Calculated properties

r2SCAN+rVV10 gives an interstitial silver atom in defect chalcopyrite CdIn$_{2}$Se$_{4}$ a single-atom silver binding energy in the host of -1.10 eV, a ΔV$_{rel}$(Ag_i) of 33.9 Å³ and a net cell magnetic moment change ΔM for one added Ag atom of 0.00 μ_B.